gaseous RuS, name: ruthenium monosulfide by ωB97M-V//ωB97X-D3(BJ) => Ru 4d share of the orbital emptied by vertical ionization 100 %, root-mean-square radius of the orbital emptied by vertical ionization 1.0 Å